First-principles data

Compound	Functional	Remark	Rate per path of descending the step by a hop (25 °C) [s⁻¹]	Rate per path of descending the step by a hop (100 °C) [s⁻¹]	Rate per path of descending the step by a hop (250 °C) [s⁻¹]	Rate per path of descending the step by a hop (400 °C) [s⁻¹]
single cobalt adatom at an A-type step, with its square microfacet, on Mg(0001)	transition-state theory on r²SCAN+rVV10	this method missed its lab check on barriers; the adatom is metastable, as it's lower once it enters or rearranges the surface	20000	880000	6.7e+07	7.3e+08
a single Zn adatom at an A step (with a square microfacet) of Ni(111)	transition-state theory on r²SCAN+rVV10 with RPBE's prefactor	this method missed its lab check on barriers	2.6e+07	2.4e+08	3.1e+09	1.3e+10
a single Au adatom at a close-packed step of Al(100)	transition-state theory on r²SCAN+rVV10	this method missed its lab check on barriers	0.0076	6.4	14000	990000
stepped Ag(100) surface with a single Sn adatom at a close-packed step	transition-state theory on RPBE with r²SCAN+rVV10's prefactor	the same calculation in r2SCAN+rVV10 missed its lab check on barriers	0.016	11	19000	1.2e+06
isolated Ru(ads) at step B (triangular microfacet) of Os(0001)	transition-state theory on RPBE with r²SCAN+rVV10's prefactor	the same calculation in r2SCAN+rVV10 missed its lab check on barriers; functionals disagree on its spin	2e+07	2e+08	2.8e+09	1.2e+10
a single Au adatom at a close-packed step of Au(100)	transition-state theory on r²SCAN+rVV10	this method missed its lab check on barriers	0.034	20	30000	1.7e+06
isolated Ag(ads) at step B (triangular microfacet) of Ru(0001)	transition-state theory on RPBE with PBEsol's prefactor	the same calculation in r2SCAN+rVV10 missed its lab check on barriers	56000	1.7e+06	7.9e+07	6.7e+08
stepped Pt(100) surface with a single Sn adatom at a close-packed step	transition-state theory on RPBE with r²SCAN+rVV10's prefactor	the same calculation in r2SCAN+rVV10 missed its lab check on barriers	0.12	58	64000	3.1e+06
a single Al adatom at a close-packed step of Rh(100)	transition-state theory on RPBE with PBEsol's prefactor	the same calculation in r2SCAN+rVV10 missed its lab check on barriers	1.7e-07	0.0015	49	16000
a single Cu adatom at a close-packed step of Pd(100)	transition-state theory on RPBE with PBEsol's prefactor	the same calculation in r2SCAN+rVV10 missed its lab check on barriers; the slab's magnetism may be an artefact	0.37	150	150000	6.7e+06
single copper adatom at an A-type step, with its square microfacet, on Re(0001)	transition-state theory on PBEsol with r²SCAN+rVV10's prefactor	the same calculation in r2SCAN+rVV10 missed its lab check on barriers	610000	1.3e+07	4.2e+08	2.9e+09